With HSE06 hybrid DFT, we obtain for the (110) surface of Cs2AgRhF6 in Fm-3m (12.4 Å film) a VBM depth below vacuum of 6.4 eV.

Calculations on a neutral Ca vacancy (site 2 of 2) in monoclinic AuCa2Sr2 in #12 (supercell of 30 atoms) with HSE06 hybrid DFT (remark: doubtful: a label or description may not fit the structure that was computed) yield an electronic density of states near the Fermi level (within about 0.4 eV) of 0.785 states/eV per atom.